| compound | symmetry | system | functional | remark | surface energy per unit area [J/m2] |
|---|---|---|---|---|---|
| tetragonal Pd2AuGa2 | P4/mbm, tetragonal | (1 0 0)-oriented surface, film thickness 3.6 Å | HSE | doubtful: it includes the strain energy of another functional's geometry | 1.24 |